We ran DFT-r2SCAN on cubic CaZrF6 in Fm-3m (+2.4% biaxial strain in the (001) plane, other dimensions held) and found that its elastic strain energy is 10.71 meV per atom and its mean biaxial stress (tension positive) is 3.383 GPa.

When stannite Cu2ZnGeSe4 in I-42m (+2% biaxial strain in the (001) plane) is calculated with DFT-r2SCAN, the elastic strain energy is 4.238 meV per atom and the mean biaxial stress (tension positive) is 1.530 GPa.

We ran SevenNet-l3i5 (machine-learned potential) on cubic Fe3Ge in Pm-3m, cubic (-1.6% isotropic strain within the (001) plane) and found that its elastic strain energy is 2.601 meV per atom and its mean biaxial stress (tension positive) is -2.219 GPa.

We ran DFT-PBEsol on tetragonal MgTl2SiSe4 in I-42m, tetragonal (+2% isotropic strain within the (001) plane) and found that its elastic strain energy is 3.557 meV per atom and its mean biaxial stress (tension positive) is 1.074 GPa.

When AgAlSe2 in P-4m2 (+0.75% biaxial strain in the (001) plane) is calculated with PBEsol+D3(BJ), the elastic strain energy is 0.446 meV per atom and the mean biaxial stress (tension positive) is 0.422 GPa.

When tetragonal MgZn2SSe2 in I-4m2, tetragonal (+1% isotropic strain within the (100) plane) is calculated with BEEF-vdW, the elastic strain energy is 1.405 meV per atom and the mean biaxial stress (tension positive) is 1.032 GPa.

When LiNbO3-type ZnTiO3 in R3c (-1.6% uniaxial strain along [1-100]) is calculated with DFT-r2SCAN, the elastic strain energy is 2.006 meV per atom and the uniaxial stress (tension positive) is -3.945 GPa.

When Mg3BN3 in P63/mmc (+1% biaxial strain in the (11-20) plane) is calculated with DFT-PBEsol, the elastic strain energy is 1.349 meV per atom and the mean biaxial stress (tension positive) is 1.846 GPa.